Calculated properties

Q: What does PBEsol give for a neutral Se_{Al} center (site 1 of 2) in ZnAl2SeTe3 (space group P1) (35-atom supercell, elemental reference states)?
A: The energy of formation is 2.77 eV.